Simulation summary

With r²SCAN, we obtain for YTi2Fe9 (space group #166) a largest atomic moment of 2.67 μB, a magnetisation of 1.23 T and a size of the spin polarisation at Fermi level of 32 %.
Calculations on HgInAsSe (space group R3m) with r2SCAN+rVV10 (remark: without scattering by electrons) yield a lattice thermal conductivity along a at 300 K by the Boltzmann equation in r2SCAN of 1.68 W/(m K), a lattice thermal conductivity along b at 300 K by the Boltzmann equation in r2SCAN of 1.68 W/(m K), a lattice thermal conductivity along c at 300 K by the Boltzmann equation in r2SCAN of 1.01 W/(m K), a mean lattice thermal conductivity with one isotope of each element at 300 K by the Boltzmann equation in r2SCAN of 1.46 W/(m K) and a lattice thermal conductivity in its best direction at 300 K by the Boltzmann equation in r2SCAN of 1.68 W/(m K).